Calculated properties

When LaBiOTe2 [P4/nmm] is calculated with r2SCAN+rVV10 shifted to the HSE06 gap, the RI at 589 nm (polarization ⊥ c) is 2.24 and the refractive index at 589 nm for light polarized along c is 3.65.

When NaCeCuTe3 [Cmcm, no. 63] is calculated with r2SCAN+rVV10 shifted to the HSE06 gap, the n (E ∥ a, λ = 589 nm) is 3.13, the nb(589 nm) is 3.10 and the refractive index at 589 nm for light polarized along c is 3.16.

When Cs2US2Cl4 [C2/m, no. 12] is calculated with r2SCAN shifted to the HSE06 gap+SOC, the n (λ = 589 nm, E at 32° to c) is 1.92, the nb(589 nm) is 1.93 and the refractive index for 589 nm light polarised at an angle of 32° to the a-axis is 2.28.

We ran r2SCAN+U shifted to the HSE06 gap on HfV2F8 [C2/m, no. 12] and found that its refractive index at 589 nm nearly normal to the ab plane is 1.55, its nb(589 nm) is 1.59 and its refractive index for 589 nm light polarised at an angle of 4° to the a-axis is 1.60.

When Rb3CeTb2S6 [C2/m] is calculated with r2SCAN+rVV10 shifted to the HSE06 gap, the index of refraction at 589 nm for light polarized perpendicular to the ab-plane is 1.99, the n (E ∥ a, λ = 589 nm) is 2.08 and the nb(589 nm) is 2.08.

We ran r2SCAN+rVV10 shifted to the HSE06 gap on C13H12ClNO2 [P-1] and found that its real part of the refractive index at 589 nm with the electric field 24° off the b axis is 1.58, its refractive index for 589 nm light polarised at an angle of 31° to the a-axis is 1.88 and its n (λ = 589 nm, E at 14° to c) is 2.18.

When NaCaTaS4 [P21/m, no. 11] is calculated with r2SCAN+rVV10 shifted to the HSE06 gap, the refractive index at 589 nm nearly normal to the ab plane is 2.34, the nb(589 nm) is 2.37 and the refractive index for 589 nm light polarised at an angle of 7° to the a-axis is 2.45.

When Bi17W3O33 [P1, no. 1] is calculated with r2SCAN+U shifted to the HSE06 gap, the refractive index for 589 nm light polarised at an angle of 28° to the a-axis is 2.33, the n (λ = 589 nm, E at 36° to c) is 2.65 and the n (λ = 589 nm, E at 60° to c) is 2.68.

When Tl3BeCl5 [I4/mcm, no. 140] is calculated with r2SCAN+rVV10 shifted to the HSE06 gap, the RI at 589 nm (polarization ⊥ c) is 2.09 and the refractive index at 589 nm for light polarized along c is 2.06.

We ran r2SCAN shifted to the HSE06 gap on ZnBeS2 [Cm, no. 8] and found that its nb(589 nm) is 2.32, its n (E ∥ a, λ = 589 nm) is 2.33 and its index of refraction at 589 nm for light polarized perpendicular to the ab-plane is 2.36.

When FrPH [P1, no. 1] is calculated with r2SCAN+rVV10 shifted to the HSE06 gap, the n (λ = 589 nm, E at 34° to c) is 1.98, the refractive index for 589 nm light polarised at an angle of 12° to the a-axis is 2.00 and the real part of the refractive index at 589 nm with the electric field 46° off the b axis is 2.19.

We ran r2SCAN+rVV10 shifted to the HSE06 gap on K2PbPuCl8 [Pmmm, no. 47] and found that its n (E ∥ a, λ = 589 nm) is 2.14, its nb(589 nm) is 2.07 and its refractive index at 589 nm for light polarized along c is 2.14.

When LiRhP4O12 [C2/c, no. 15] is calculated with r2SCAN shifted to the HSE06 gap, the refractive index for 589 nm light polarised at an angle of 42° to the a-axis is 1.71, the nb(589 nm) is 1.72 and the n (λ = 589 nm, E at 15° to c) is 1.77.

When Ba2Cu2PtO6 [R-3m, no. 166] is calculated with r2SCAN shifted to the HSE06 gap, the RI at 589 nm (polarization ⊥ c) is 3.06 and the refractive index at 589 nm for light polarized along c is 2.43.

When Na4FeIn3O8 [R-3m, no. 166] is calculated with r2SCAN+U shifted to the HSE06 gap, the RI at 589 nm (polarization ⊥ c) is 1.98 and the refractive index at 589 nm for light polarized along c is 1.86.

When TlTmS2 [R-3m, no. 166] is calculated with r2SCAN+rVV10 shifted to the HSE06 gap, the RI at 589 nm (polarization ⊥ c) is 2.73 and the refractive index at 589 nm for light polarized along c is 2.86.

When Ba2CePuO6 [P21/c, no. 14] is calculated with r2SCAN shifted to the HSE06 gap, the nb(589 nm) is 2.11, the refractive index nearly perpendicular to (100) at a wavelength of 589 nm is 2.13 and the n (λ = 589 nm, E at 4° to c) is 2.16.

When CH6N2O3 [Pbcn, no. 60] is calculated with r2SCAN+rVV10 shifted to the HSE06 gap, the n (E ∥ a, λ = 589 nm) is 1.56, the nb(589 nm) is 1.59 and the refractive index at 589 nm for light polarized along c is 1.53.

When Ba4MgU3O12 [C2/m, no. 12] is calculated with r2SCAN+U shifted to the HSE06 gap, the nb(589 nm) is 2.10, the refractive index for 589 nm light polarised at an angle of 43° to the a-axis is 2.11 and the n (λ = 589 nm, E at 43° to c) is 2.15.

When Y2Te3 [Fddd, no. 70] is calculated with r2SCAN+rVV10 shifted to the HSE06 gap, the n (E ∥ a, λ = 589 nm) is 3.63, the nb(589 nm) is 3.56 and the refractive index at 589 nm for light polarized along c is 3.57.

When Cs4AgBr3 [Cmmm] is calculated with r2SCAN+rVV10 shifted to the HSE06 gap, the n (E ∥ a, λ = 589 nm) is 1.93, the nb(589 nm) is 1.92 and the refractive index at 589 nm for light polarized along c is 2.01.

When K2CaCu2Br6 [C2/m, no. 12] is calculated with r2SCAN+rVV10 shifted to the HSE06 gap, the n (λ = 589 nm, E at 11° to c) is 1.80, the nb(589 nm) is 1.83 and the refractive index for 589 nm light polarised at an angle of 20° to the a-axis is 1.84.

We ran r2SCAN+rVV10 shifted to the HSE06 gap on ZnC2S2O6F6 [R-3, no. 148] and found that its RI at 589 nm (polarization ⊥ c) is 1.56 and its refractive index at 589 nm for light polarized along c is 1.51.

We ran r2SCAN+rVV10 shifted to the HSE06 gap on C16H15N [P21, no. 4] and found that its nb(589 nm) is 1.63, its refractive index for 589 nm light polarised at an angle of 3° to the a-axis is 1.90 and its refractive index at 589 nm nearly normal to the ab plane is 2.28.

We ran r2SCAN+rVV10 shifted to the HSE06 gap on Ti3TeS8 [R-3m, no. 166] and found that its RI at 589 nm (polarization ⊥ c) is 3.01 and its refractive index at 589 nm for light polarized along c is 3.15.

When VP2O7 [P21/c] is calculated with r2SCAN+U shifted to the HSE06 gap, the n (λ = 589 nm, E at 34° to c) is 1.83, the nb(589 nm) is 1.90 and the refractive index for 589 nm light polarised at an angle of 55° to the a-axis is 1.96.

When RbPdH [Cmcm, no. 63] is calculated with r2SCAN shifted to the HSE06 gap, the n (E ∥ a, λ = 589 nm) is 2.39, the nb(589 nm) is 2.27 and the refractive index at 589 nm for light polarized along c is 3.33.

We ran r2SCAN+U shifted to the HSE06 gap on Ba2Ni(PO4)2 [P21/c, no. 14] and found that its nb(589 nm) is 1.69, its refractive index for 589 nm light polarised at an angle of 52° to the a-axis is 1.70 and its n (λ = 589 nm, E at 35° to c) is 1.71.

We ran r2SCAN+rVV10 shifted to the HSE06 gap on KNa2TlCl4 [P2/m, no. 10] and found that its nb(589 nm) is 1.77, its n (E ∥ a, λ = 589 nm) is 1.77 and its index of refraction at 589 nm for light polarized perpendicular to the ab-plane is 1.80.

We ran r2SCAN+U shifted to the HSE06 gap on MnSnMoO6 [P42nm, no. 102] and found that its RI at 589 nm (polarization ⊥ c) is 2.95 and its refractive index at 589 nm for light polarized along c is 3.06.

We ran r2SCAN+U+rVV10 shifted to the HSE06 gap on NH4V3O7 [P-1, no. 2] and found that its n (E ∥ a, λ = 589 nm) is 2.20, its n (λ = 589 nm, E at 9° to c) is 2.34 and its RI (λ = 589 nm, close to the ac-plane normal) is 2.82.

We ran r2SCAN+U shifted to the HSE06 gap on NiTiTeO6 [P-31c, no. 163] and found that its RI at 589 nm (polarization ⊥ c) is 2.23 and its refractive index at 589 nm for light polarized along c is 2.06.